Calculated properties

According to r2SCAN+SOC, LaB₂C₂ (space group No. 127) (remark: The undoped crystal's own electrons and holes change the coefficient by 10 μV/K or more up to 10²¹ per cm³ at 300 K, up to 10²¹ at 600 K and up to 10²¹ at 900 K, and the second set's often at heavier doping and lower temperature too. Those values, of which some even have their sign reversed, hang on the overlap, and on giving electrons and holes the same relaxation time. r2SCAN can close a real gap) has an intrinsic a-axis thermopower at room temperature of -3 μV K⁻¹, an intrinsic a-axis thermopower at 600 K of -7 μV K⁻¹, an intrinsic a-axis thermopower at 900 K of -10 μV K⁻¹, an intrinsic Seebeck coefficient along the c axis at room temperature of -5 μV K⁻¹, an intrinsic Seebeck coefficient along the c axis at 600 K of -11 μV K⁻¹ and an intrinsic Seebeck coefficient along the c axis at 900 K of -17 μV K⁻¹.

According to HSE06+SOC, free carriers (electrons) in C₁₆H₁₄CdN₆S₄ (space group No. 2) (remark: The electrons are so heavy that they may hop rather than move in bands, which the calculation assumes) has an absolute Seebeck coefficient S(T = 300 K) at doping level N = 1e+18 cm⁻³ of -702 μV K⁻¹, an absolute Seebeck coefficient S(T = 300 K) at doping level N = 1e+19 cm⁻³ of -503 μV K⁻¹, an absolute Seebeck coefficient S(T = 300 K) at doping level N = 1e+20 cm⁻³ of -304 μV K⁻¹ and an absolute Seebeck coefficient S(T = 300 K) at doping level N = 1e+21 cm⁻³ of -90 μV K⁻¹.